First-principles data

As₄CdGa₂Si (space group #121) / DFT-PBEsol / electron effective mass m* 0.03 m_0
Br₄CsCu₂Li (space group #23) / DFT-r2SCAN / electron effective mass m* 0.56 m_0
AlAsB₃NP₂ (space group #6) / MGGAC / electron effective mass m* 0.35 m_0
Ga₂In₂S₃Te₃ (space group #8) / r2SCAN+D3(BJ) / electron effective mass m* 0.18 m_0
CaO₆TeZn₂ (space group #146) / TASK / electron effective mass m* 0.42 m_0
Al2TeSe4 (space group I4/m) / PBEsol+D3(BJ) (remark: doubtful) / electron effective mass m* 0.23 m_0
ClSbTe (space group #156), nanosheet, 1L nanosheet / rVV10 / electron effective mass m* 0.15 m_0
RhTeBr (space group P21/m) / HSE12s / electron effective mass m* 0.26 m_0
Ga2ScAlO6 (space group R3) / DFT (LDA) / electron effective mass m* 0.37 m_0
F₈Ni₂SrZn (space group #65) / DFT-r2SCAN (remark: doubtful) / electron effective mass m* 6.23 m_0
Ag₂Cl₃Rb (space group #71) / r2SCAN+D3(BJ) / electron effective mass m* 0.37 m_0
C₂N₂H₅Cl (space group #36), nanosheet, 2-layer / r2SCAN+D3(BJ) / electron effective mass m* 4.22 m_0
AlGa₄N₈ScY₂ (space group #38) / WC / electron effective mass m* 0.23 m_0
CaHSbZn (space group #166) / HISS+SOC / electron effective mass m* 0.49 m_0
YRhZn3Cd (space group R3m) / DFT-PBEsol (remark: doubtful: the gap is so narrow that the bands may be inverted) / electron effective mass m* 0.69 m_0
Br₄Cl₂TiTl₂ (space group #12) / DFT-HSE06 / electron effective mass m* 1.77 m_0